Calculated properties

Compound  Symmetry  Case  Theory  Remark  Result
Rh5NiS8  I-4m2  neutral S vacancy (next to 4 Rh), cell size N_atoms = 28  hybrid DFT (HSE06)  -  DOS within ~0.4 eV of EF 0.410 states/eV per atom
TiBiSe2  P-6m2  neutral Ti-on-Bi antisite, 36-atom cell  DFT (LDA)  -  DOS within ~0.4 eV of EF 0.719 states/eV per atom; spin polarization near EF 1.87 %; largest atomic spin magnetic moment 0.231 μB
IrBiO4  P21/c  -  r2SCAN+D3(BJ)  -  DOS within ~0.4 eV of EF 0.530 states/eV per atom
BaSrTiRuO6  F-43m  -  PBEsol+SOC  -  DOS within ~0.4 eV of EF 0.311 states/eV per atom; largest atomic spin magnetic moment 1.298 μB; magnitude of the largest atomic orbital magnetic moment 0.020 μB
Zr3AlC2 MAX phase  -  substitutional Hg on the Al site, 1 of 6 replaced  DFT (PBEsol)  -  DOS within ~0.4 eV of EF 0.358 states/eV per atom
RhPd2  I4/mmm  substitutional Ir on the Rh site, 1 of 9 replaced  DFT (r2SCAN)  -  DOS within ~0.4 eV of EF 1.061 states/eV per atom; spin polarization near EF -26.22 %; net spin magnetic moment per cell 18.67 μB; largest atomic spin magnetic moment 1.289 μB
Y6Ge2SbSe3  P-1  neutral Sb on the Se site (site 1 of 2), cell size N_atoms = 36  DFT (r2SCAN)  -  DOS within ~0.4 eV of EF 0.165 states/eV per atom
PtCu5  Cm  substitutional Au on the Cu site (site 5 of 5), 1 of 30 replaced  DFT (PBEsol)  -  DOS within ~0.4 eV of EF 0.393 states/eV per atom
Sc3Cu2Zn  P4/mmm  Sn substituting for Zn, 1 in 4  DFT (PBEsol)  -  DOS within ~0.4 eV of EF 0.827 states/eV per atom
Ca6O5F  C2/m  -  r2SCAN+D3(BJ)  -  DOS within ~0.4 eV of EF 0.176 states/eV per atom
LaScP  I4/mmm  Lu substituting for Sc, 1 in 10  hybrid DFT (HSE06)  -  DOS within ~0.4 eV of EF 0.841 states/eV per atom
Al2NAs  P3m1  substitutional C on the N site, 1 of 9 replaced  DFT (PBEsol)  -  DOS within ~0.4 eV of EF 0.127 states/eV per atom
Ca2ZnNAs  P4/mmm  substitutional Si on the As site, 1 of 6 replaced  BEEF-vdW  -  DOS within ~0.4 eV of EF 0.128 states/eV per atom
HfIr5Al4  P4/mmm  -  hybrid DFT (HSE06)  doubtful  DOS within ~0.4 eV of EF 0.130 states/eV per atom
Hf3AlC  Cmcm  -  DFT (PBEsol)  -  DOS within ~0.4 eV of EF 0.572 states/eV per atom
mitrofanovite Pt3Te4  -  substitutional I on the Te site (site 2 of 2), 1 of 16 replaced  rVV10  -  DOS within ~0.4 eV of EF 0.396 states/eV per atom